trigonal Ag2 Cs1 K1 Te2 (space group P-3m1) by DD-r2SCANH → computed E_g 1.3 eV
triclinic Cs2 S1 Sb2 Se1 Te2 (space group P1) by AM05 → computed E_g 1.3 eV
trigonal C2 Ge1 Si2 Sn1 (space group P3m1), [1-100]–[11-20] shear strain: +1.8% by DFT (PBEsol) → computed E_g 0.0 eV
orthorhombic Ba1 Br1 Se1 (space group Immm) by HSE06 hybrid DFT → computed E_g 2.7 eV
CaBiS2Cl (space group C2/m) by HSE06 hybrid DFT → computed E_g 2.8 eV
orthorhombic B1 Te1 (space group Fmm2) by HSE06+D3 → computed E_g 2.0 eV
Nb2GaC MAX phase (space group P63/mmc), -0.75% biaxial strain in the (0001) plane by DFT (PBEsol) → computed E_g 0.0 eV
tetragonal Hf1 Mo1 Pd1 Ti1 (space group P4mm) by DFT-LDA → computed E_g 0.0 eV
trigonal Al2 In1 N1 P2 (space group P3m1) by HISS → computed E_g 1.2 eV
rock-salt CsF (space group Fm-3m) by DFT (PBEsol) → computed E_g 5.4 eV [expt.: band gap 9.9 eV (rocksalt)]
monoclinic Cd1 Ge1 I4 (space group P2/m) by HSE06 hybrid DFT → computed E_g 2.4 eV
tetragonal As2 Cs1 Mg2 Na1 (space group P4mm), lattice parameters set to CsNaMg2P2 values by M05-2X → computed E_g 3.5 eV
orthorhombic Al2 N1 P1 (space group Pmc2_1), -1% (010) biaxial strain by HSE06 hybrid DFT → computed E_g 1.3 eV
monoclinic Hf1 N4 Se2 Zr3 (space group Cm) by evGW0@PBEsol → computed E_g 1.1 eV
TlBiS2 (space group R3m), on the lattice of TlBiSe2 by HISS → computed E_g 1.7 eV [expt.: unstrained TlBiS2 (R-3m): band gap 0.4 eV]
fluorite-type PtGa2 (space group Fm-3m), +1% uniaxial strain along [001] by HSE06 hybrid DFT → computed E_g 0.0 eV [expt.: unstrained PtGa2 (CaF2 type, Fm-3m): band gap 0 eV (a metal, no gap)]
cubic Cu1 F6 Nb1 (space group Fm-3m) by HSE06 hybrid DFT → computed E_g 2.4 eV
tetragonal Hf1 Ni3 Zn4 (space group I4/mmm) by HSE06 hybrid DFT → computed E_g 0.0 eV
monoclinic C2 F6 S1 (space group P2_1/m), pressurized to 4 GPa by HSE06+D3(BJ) → computed E_g 6.9 eV
Na2InSbI5Br (space group P1) by HSE06 hybrid DFT → computed E_g 1.7 eV
Pb2InNbO6 (space group Fm-3m) by GAM → computed E_g 2.7 eV
2H-ZnS, -1% (10-10) biaxial strain by HSE06 hybrid DFT → computed E_g 3.5 eV [expt.: unstrained ZnS (2H, P63mc): band gap 3.91 eV (2 K, gap at Gamma)]
tetragonal Ga2 V2 Y1 (space group I4/mmm) by DFT (PBEsol) → computed E_g 0.0 eV
tetragonal ordered Sc0.5In0.5N (space group P-4m2), under uniaxial strain of +0.75% in the [001] direction by sX-LDA → computed E_g 1.9 eV